DFT results

Compound & Symmetry & System & Theory & Remark & Result \\
\hline
CrIr2 & - & (001) film, about 8 Å thick ({0001} on the underlying hexagonal axes), with Au for the outermost Ir & r2SCAN meta-GGA & doubtful & work function φ 5.06 eV \\
VNbO4 & P2/c, No. 13 & sulfur substitutional on oxygen (next to 2 Nb and 1 V), substituted fraction x = 1/16 & vdW-DF2 & doubtful & calculated largest energy gap near the Fermi level 1.017 eV \\
Ag3Al(100) surface & C2/m, No. 12 & slab thickness = 8.0 Å & r²SCAN+SOC & doubtful: the cells may differ in a second way, such as a distortion that only some of them made, so their differences needn't come from the stated change & density of electronic states g(E) within roughly 0.2 eV on either side of the Fermi level 0.337 states/eV per atom \\
Na2HgSnSe4 & I-42m, No. 121 & - & HSE06 hybrid DFT & - & calculated energy band gap 2.10 eV \\
RhPdZnGa & P4mm, No. 99 & neutral palladium antisite on the zinc site, cell size N_atoms = 32 & HISS & - & density of electronic states g(E) within roughly 0.4 eV on either side of the Fermi level 0.198 states/eV per atom \\
VW3CN3 & P3m1, No. 156 & - & r2SCAN meta-GGA & - & volume per atom 9.9 Å³/atom \\
Ni5Ge(110) surface & Cmme, No. 67 & slab thickness = 4.0 Å & BEEF-vdW & - & density of electronic states g(E) within roughly 0.2 eV on either side of the Fermi level 1.549 states/eV per atom; spin polarization near the Fermi level -64.82 %; maximum site-projected spin moment 0.551 Bohr magnetons \\
Hf2Mn3Ge(10-10) surface & P63/mmc, No. 194 & slab thickness = 8.5 Å & GGA-PBEsol & - & density of electronic states g(E) within roughly 0.2 eV on either side of the Fermi level 1.158 states/eV per atom; spin polarization near the Fermi level 18.10 %; maximum site-projected spin moment 3.168 Bohr magnetons \\
ZrTiN & C2/m, No. 12 & - & PBEsol+DMFT & - & calculated energy band gap 0.00 eV \\
MgY2Sc & P4/mmm, No. 123 & - & PET-MAD-S 1.6 (machine-learned potential) & - & B0 39 GPa \\
Sc8Hf2Zr & P-1, No. 2 & titanium substitutional on scandium (next to 2 Hf, 9 Sc and 1 Zr), substituted fraction x = 1/24 & GGA-PBEsol & - & density of electronic states g(E) within roughly 0.4 eV on either side of the Fermi level 1.497 states/eV per atom \\
Ir2PtNiAl4(110) surface & P4mm, No. 99 & slab thickness = 4.2 Å & r²SCAN+rVV10 & - & work function φ 5.05 eV \\